Computed values

| crystal | space group | case | functional | remark | engineering shear strain at the peak stress [%] |
|---|---|---|---|---|---|
| NiAl3 | Pnma | cementite-type structure, axes c < a < b, in shear on (110) along [001], other stresses relaxed | DFT-PBEsol | not checked against measurements | 14 |
| FeAl | Pm-3m | in shear on (110) along [001], other stresses relaxed | DFT (r2SCAN) | not checked against measurements; a lower, probably false magnetic state was set aside; run without spin, though a magnetic state lies lower at the highest stress; in r2SCAN an instability sets in before the peak | 28 |
| ruthenium(IV) oxide (RuO2) | #136 | rutile-type structure, shear on (010) along [001], other stresses relaxed | DFT (r2SCAN) | not checked against measurements; run without spin, though a magnetic state lies lower at the highest stress; in r2SCAN an instability sets in before the peak; the crystal gives way abruptly | 27.1 |